Computed values

1. NbWS₄, 2D form, uniaxially strained in-plane by +2%, normal to a shortest lattice vector, remaining dimensions unchanged: PBEsol mean density of states in a window of roughly ±0.2 eV centred on E_F 0.438 states/eV per atom, strain energy per atom 4.194 meV/atom, uniaxial stress as force per unit width (positive for tension) 2.423 N/m
2. Fe₃Co₄Ni₂Si₃ (P3̄m1, No. 164), -1% biaxial strain parallel to (0001): MACE-MPA-0 (machine-learned potential) strain energy per atom 3.117 meV/atom, mean in-plane stress σ_∥ (positive = tensile) -4.547 GPa